DFT results

1. Ir2B(100) slab (space group P21/m, no. 11), slab: large: r2SCAN meta-GGA adsorption energy of N by r2SCAN -0.12 eV, adsorption energy of O by r2SCAN -0.06 eV, adsorption energy of N less that of O by r2SCAN -0.06 eV